r2SCAN+U predicts that Cr2PaNpO8 [C2] has an energy above hull of 60 meV/atom, a density of 8.21 g/cm³ and a formation energy with spin-orbit coupling of -3.103 eV/atom.
r2SCAN+U predicts that strontium manganese oxide (Sr<sub>16</sub>Mn<sub>8</sub>O<sub>29</sub>) [P1] has an electrons per atom (filled shells, Mn 3d) of 4.9, a band centre from the valence band top (filled shells, Mn 3d) of -3.49 eV, an electrons per atom (filled shells, O 2p) of 5.2 and a band centre from the valence band top (filled shells, O 2p) of -2.19 eV.